Computed values

compound, space group, case, functional, remark, result
TiMoS3Se, "P3m1, no. 156", "V_{Se}×, cell size N_atoms = 24", r2SCAN+D3(BJ), "doubtful: the average over energy may be far from the value at the Fermi level itself, and can even change the other way", electronic DOS in a window of about ±0.4 eV centered on the Fermi energy 0.179 states/eV per atom
Pt3S2Se4, "P-3m1, no. 164", "Bi_{Pt} (next to 6 Se), 1 of 12 replaced", PBE, -, electronic DOS in a window of about ±0.4 eV centered on the Fermi energy 0.228 states/eV per atom
LiB2C4, "Amm2, no. 38", "B_{Li}×, cell size N_atoms = 28", PBEsol, -, electronic DOS in a window of about ±0.4 eV centered on the Fermi energy 0.117 states/eV per atom
HfTi3Si4, Pm, "Nb substituting for Ti (site 3 of 3), 16.7% Nb", LDA, -, electronic DOS in a window of about ±0.4 eV centered on the Fermi energy 0.398 states/eV per atom
Ti4Nb3Al9 intermetallic, "P4/mmm, no. 123", "Al_{Ti}× (site 2 of 3), cell size N_atoms = 32", PBEsol, -, electronic DOS in a window of about ±0.4 eV centered on the Fermi energy 0.613 states/eV per atom
NbWS2Se2, P-6m2, "Bi substituting for Nb, 1 in 4", r2SCAN+rVV10, -, electronic DOS in a window of about ±0.4 eV centered on the Fermi energy 0.325 states/eV per atom
MgCuSn, F-43m, "Al substituting for Mg, 1 in 8", AM05, -, electronic DOS in a window of about ±0.4 eV centered on the Fermi energy 0.314 states/eV per atom
PbSi2Ge3, "Cm, no. 8", "Al_{Si} (site 2 of 4), 25% Al substitution", PBEsol, -, electronic DOS in a window of about ±0.4 eV centered on the Fermi energy 0.190 states/eV per atom
MoVS3Te, "P3m1, no. 156", "S_{Mo}×, cell size N_atoms = 24", PBE+D3(BJ), -, electronic DOS in a window of about ±0.4 eV centered on the Fermi energy 0.453 states/eV per atom; spin polarization around the Fermi energy -19.52 %; total spin magnetic moment of the cell 1.991 μ_B; maximum site-projected spin moment 0.442 μ_B
Sr3Zr3Mg2 intermetallic, "P-4m2, no. 115", "V_{Sr}× (14-fold site), cell size N_atoms = 32", PBE, -, electronic DOS in a window of about ±0.4 eV centered on the Fermi energy 1.296 states/eV per atom
ordered Sn0.125Ge0.875, "R3m, no. 160", "V_{Ge}× (site 1 of 7), cell size N_atoms = 32", r²SCAN, -, electronic DOS in a window of about ±0.4 eV centered on the Fermi energy 0.162 states/eV per atom
lithium titanium sulfide LiTi3S6, "P-3m1, no. 164", "Se_{S} (site 2 of 3), 1 of 18 replaced", PBEsol, doubtful, electronic DOS in a window of about ±0.4 eV centered on the Fermi energy 0.355 states/eV per atom